formula; symmetry; case; method; net spin moment [μB/atom]
Ni4Co8Pd3Pt; P3m1; -; r2SCAN; 1.17
Ta3Mo2Fe; P4/mmm; (110) surface plane, 4.5 Å thick film; PBEsol; 0.00
α-TeVO4; -; (001) surface plane, 12.1 Å thick film; PBEsol; 0.17
Zr3VSe8; R-3m; sheet, 2 layers; rVV10; 0.09
FeCr2Se4; C2/m; (010) surface plane, 9.0 Å thick film; HSE12; 1.43
TaMnNi3Rh3; Amm2; -; r²SCAN+rVV10; 0.71
Ba2V2Ni2As3P; C2; -; PBEsol; 0.20
Ca6VS4O4; I4/mmm; -; BLYP; 0.07
CmCl3; P63/m; (0001) surface plane, 10.3 Å thick film; HISS; 1.75
Cr2InCl6; P-31m; (11-20) surface, 12.4 Å film; PBEsol; 0.78
Fe2CoNi4; R3m; (11-20) surface plane, 6.2 Å thick film; r2SCAN; 1.55
B2 uranium arsenide; -; (110) surface plane, 14.6 Å thick film; r2SCAN; 1.48
HgIrCl6; C2; sheet, 2-layer slab; rev-vdW-DF2; 0.09
Hf4Ta4Mn7Ru; P-43m; -; PBEsol; 0.08
WRhNi6; I4/mmm; (100) surface plane, 9.1 Å thick film; HISS; 0.59
DyNiIn2; Cmcm; -; WC; 1.21
neptunium tribromide; P63/m; (0001) surface plane, 4.4 Å thick film; r2SCAN; 1.00
VCrFeSi; F-43m; (110) surface plane, 6.0 Å thick film; PBEsol; 0.50
Fe2Ni5; C2/c; (110) surface, 8.0 Å film; PBEsol; 1.26
fergusonite gadolinium tantalate; C2/c; (110) surface plane, 14.4 Å thick film; r2SCAN; 1.17
Ba2VS4; P21/m; -; HSE06; 0.14
Sr2NiMoO6; Fm-3m; -; LDA; 0.20
NdIrInGa4; P4/mmm; -; r2SCAN; 0.45
Ti2TaCo3; P4/mmm; (101) surface plane, 11.0 Å thick film; PBEsol; 0.10